{"compound": "non-crystalline In–Ga–Zn oxide with [In]:[Ga]:[Zn] = 10:1:1", "system": "H atom (of a hydroxyl; nearest O at 1.033 and 1.49 Å; its O has Ga at 1.99 Å (which has 5 O), In at 2.23 Å (4 O), In at 2.33 Å (6 O)) at an O vacancy holding two H (charge +2; as one H on metal and a hydroxyl; the missing O was bonded to 3 In and 1 Zn; nearest metals In at 1.9 Å, In at 2.3 Å, Zn at 2.6 Å, In at 2.8 Å and In at 3.4 Å)", "method": "LAK on r2SCAN geometries", "remark": "such values missed their lab check, which had only other elements; a learned potential made the glass", "quadrupole coupling C_Q of ²H [MHz]": 0.121, "field-gradient asymmetry η": 0.04}
{"compound": "InAs (F-43m) with C on 3.12% of the As sites (5.6×10²⁰ cm⁻³)", "system": "periodic array of neutral dopants, at the undoped r2SCAN+rVV10 lattice, no spin-orbit coupling", "method": "LAK on r2SCAN geometries", "remark": "not checked against measurements", "Fermi level below the valence band edge (undoped host with as many holes in rigid bands) [eV]": 0.176, "density of states at the Fermi level (undoped host with as many holes in rigid bands) [per eV per cm³]": 4.9e+21}
{"compound": "(2×1) reconstruction of clean Ge(001)", "system": "band of the Ge-Si stretch of SiH2 bonded to Ge and Si (one mode per cell) at the reacting site after the step Si2H6(g) → Si2H5* + H* (at neighbouring atoms of two dimers in one row (bare Ge and bare Ge)), 2.6 nm² cell", "method": "r2SCAN+rVV10", "remark": "the product may have lower forms", "harmonic wavenumber [cm-1]": 328, "harmonic wavenumber with D in place of H [cm-1]": 308}
{"compound": "Sn(NMe2)4 adsorbed on fluorinated monoclinic HfO2(-111), with 18.3 F per nm²", "system": "coverage 0.76 per nm², intact", "method": "ωB97M-V//r2SCAN+rVV10", "remark": "not checked against measurements; the surface is metastable, as it has a lower form; a bond of the surface opens", "adsorption energy (negative if bound) [eV]": -2.44}
{"compound": "aluminum antimonide", "space_group": "F-43m, No. 216", "system": "silicon interstitial (Si_i)", "method": "r2SCAN+rVV10 with HSE06 band edges", "remark": "a lower state may be missing", "zero phonon line (electron capture at charge +2) [eV]": 0.98, "relaxation energy (electron capture at charge +2) [eV]": 0.19, "mean phonon energy (electron capture at charge +2) [meV]": 23, "lower bound on the Huang Rhys factor (electron capture at charge +2)": 8.3, "classical barrier to nonradiative capture (electron capture at charge +2) [eV]": 0.80, "emission width at 300 K (electron capture at charge +2) [eV]": 0.24}
{"compound": "gaseous FeCp(CO)2⁻", "system": "singlet, anion of: dicarbonyl(cyclopentadienyl)iron", "method": "r2SCAN-D4//ωB97X-D3(BJ)", "remark": "the triplet is spin-contaminated, so the true gap may differ much", "electronic energy of the triplet relative to the singlet [eV]": 0.90}
{"compound": "amorphous In-Ga-Zn oxide (In:Ga:Zn = 2:2:1)", "system": "O atom (bonded to 2 Ga and 1 Zn; 2.87 Å from the defect) at interstitial H (charge -1; as H on metal; nearest metals Ga at 1.8 Å, Zn at 1.9 Å, In at 2.0 Å, Ga at 3.3 Å and Zn at 3.7 Å)", "method": "r²SCAN", "remark": "not checked against measurements; a learned potential made the glass; usually not the lowest form at this charge; without the cell's charged background, about 0.2 eV higher per unit of positive charge; with the core hole its sign may differ", "initial-state O 1s binding-energy shift (relative to its element's mean in the defect-free film) [eV]": -0.60, "initial-state O 1s binding-energy shift (relative to the same atom without the defect) [eV]": -0.06}
{"compound": "w-ZnS with a 180° domain wall on (21-30)", "system": "an IDB* with a kink every 2½ cells, whose step moves those kinks, at +4% biaxial strain across the polar axis", "method": "r²SCAN", "remark": "not checked against measurements", "wall energy [mJ/m²]": 123.6, "barrier for the whole wall to move one step [mJ/m²]": 69.3, "change in polarization across the wall [μC/cm²]": 116.1}